Computed values

Formula	Space group	Theory	Result
Sn2Y4Ge	C2/m, #12	r2SCAN	magnitude of the spin contribution to the yttrium magnetic moment in the presence of SOC 0.15 Bohr magnetons; total m_s (with SOC) 1.73 μB per formula unit
HfInS2	P3m1, #156	r²SCAN+rVV10	closest Hf–S contact distance 2.53 Å; closest In–S contact distance 2.86 Å
C18H26N4O12Zn	P-1, #2	r²SCAN+rVV10	hull distance 141 meV/atom; cohesion energy 4.72 eV atom⁻¹; density ρ 1.81 g cm⁻³
RbSrVS4	P21/m	r²SCAN+rVV10	shear modulus μ 8.6 GPa; E-modulus 22.6 GPa; Poisson's ratio (μ) 0.32; density ρ 3.08 g cm⁻³; K 19.7 GPa; A_U 4.2
Zn5Pd4Sr2	Fmmm, #69	r2SCAN	L* 83; CIE a* 2; b* coordinate in CIELAB colour space 12; metric chroma C*_ab 12
RhZnGa	Pmmm	r2SCAN	bandwidth of hyperbolic dispersion 0.00 eV; ⟨ε_2^inter⟩ (800–2500 nm) 6.9
BaSb2F8	C2/m, #12	r²SCAN+rVV10	modulus of the antimony nuclear quadrupole coupling e²Qq/h 397 MHz; highest nuclear quadrupole resonance frequency of antimony 117 MHz
In4PdZr3	P4/mmm, #123	r2SCAN	5p orbital population per In atom (occupied states) 2.2; occupied In 5p band center relative to the Fermi level -3.01 eV
Li2MnNpCl8	P2/m	r²SCAN+U	modulus of the manganese nuclear quadrupole coupling e²Qq/h 39.8 MHz; highest nuclear quadrupole resonance frequency of manganese 11.9 MHz
DyNdLi2O2Se2	P4mm, #99	r²SCAN shifted to the HSE06 gap	n(0) 2.25; electronic dielectric constant 5.06; refractive index at 589 nm 2.34; double refraction at long wavelengths 0.092; birefringence at 589 nm 0.107; V_d 20
Cs3BF6	Cmc21, #36	r²SCAN shifted to the HSE06 gap	n(0) 1.41; electronic dielectric constant 1.99; refractive index at 589 nm 1.42; double refraction at long wavelengths 0.004; birefringence at 589 nm 0.004; V_d 81
K4AgCu3F12	Im-3m	r²SCAN shifted to the HSE06 gap	n(0) 4.06; electronic dielectric constant 16.5; photon energy hν at the 1 per micron onset of direct absorption 0.25 eV; calculated excess of the optical onset over the energy gap 0.19 eV; photon energy hν at the 10 per micron onset of direct absorption 0.40 eV; η_max of an ideal 0.5 μm thick solar cell (direct transitions only) 0.1 %